Simulation summary

formula; space group; functional; remark; net magnetic moment [μB per atom]
Sm2MnMoO6 (samarium manganese molybdenum oxide); P21/c; r2SCAN+U; "4f moments left out; the magnetic order is undecided"; 0.00
LuOs2B3 (lutetium osmium boride); Cmcm; r2SCAN; -; 0.00
Cs2KMnO4; Cmc21; r2SCAN+U; the magnetic order is undecided; 0.00
Ba2ThO4 (barium thorium oxide); C2/m; r2SCAN; -; 0.00